Computed values

We ran r2SCAN on orthorhombic SrAl2(PO4)2F2 (space group P212121) (at a temperature of 600 K) and found that its cubic force at classical thermal amplitudes (% of harmonic) is 17, its percent of heat-carrying phonon scattering due to four-phonon processes is 14 and its wave-like tunneling share of κ_L in percent is 53.

When orthorhombic ZnBeTe2 (space group Pmn21) (at a temperature of 300 K) is calculated with r2SCAN+rVV10, the cubic force at classical thermal amplitudes (% of harmonic) is 20, the percent of heat-carrying phonon scattering due to four-phonon processes is 11 and the wave-like tunneling share of κ_L in percent is 0.00.

We ran r2SCAN on rhombohedral SrPt(BO3)2 (space group R-3) (at a temperature of 300 K) and found that its cubic force at classical thermal amplitudes (% of harmonic) is 13, its percent of heat-carrying phonon scattering due to four-phonon processes is 6 and its wave-like tunneling share of κ_L in percent is 2.

When FeInF6 (space group P-31c) (at 600 K) is calculated with r2SCAN+U, the cubic force at classical thermal amplitudes (% of harmonic) is 29, the percent of heat-carrying phonon scattering due to four-phonon processes is 22 and the wave-like tunneling share of κ_L in percent is 25.

We ran r2SCAN on BiGaCrO6 (space group P42nm) (at 300 K) and found that its cubic force at classical thermal amplitudes (% of harmonic) is 14, its percent of heat-carrying phonon scattering due to four-phonon processes is 4 and its wave-like tunneling share of κ_L in percent is 6.

When triclinic AgP15 (space group P-1) (at a temperature of 600 K) is calculated with r2SCAN+rVV10, the cubic force at classical thermal amplitudes (% of harmonic) is 21, the percent of heat-carrying phonon scattering due to four-phonon processes is 13 and the wave-like tunneling share of κ_L in percent is 17.

When rhombohedral germanium monophosphide (space group R3m) (at a temperature of 600 K) is calculated with r2SCAN+rVV10, the cubic force at classical thermal amplitudes (% of harmonic) is 21, the percent of heat-carrying phonon scattering due to four-phonon processes is 20 and the wave-like tunneling share of κ_L in percent is 0.00.

When orthorhombic RbEuSiS4 (space group P212121) (at a temperature of 600 K) is calculated with r2SCAN+rVV10, the cubic force at classical thermal amplitudes (% of harmonic) is 28, the percent of heat-carrying phonon scattering due to four-phonon processes is 20 and the wave-like tunneling share of κ_L in percent is 30.

When monoclinic tungstic oxide (space group P21/c) (at a temperature of 600 K) is calculated with r2SCAN, the cubic force at classical thermal amplitudes (% of harmonic) is 19, the percent of heat-carrying phonon scattering due to four-phonon processes is 13 and the wave-like tunneling share of κ_L in percent is 18.

When tetragonal Ba5PtSe4 (space group I4/mmm) (at a temperature of 600 K) is calculated with r2SCAN+rVV10, the cubic force at classical thermal amplitudes (% of harmonic) is 28, the percent of heat-carrying phonon scattering due to four-phonon processes is 24 and the wave-like tunneling share of κ_L in percent is 9.

When orthorhombic MgSi2B12 (space group Pnma) (at a temperature of 300 K) is calculated with r2SCAN, the cubic force at classical thermal amplitudes (% of harmonic) is 12, the percent of heat-carrying phonon scattering due to four-phonon processes is 6 and the wave-like tunneling share of κ_L in percent is 2.

When magnesia (at a temperature of 300 K) is calculated with r2SCAN, the cubic force at classical thermal amplitudes (% of harmonic) is 12, the percent of heat-carrying phonon scattering due to four-phonon processes is 10 and the wave-like tunneling share of κ_L in percent is 0.00.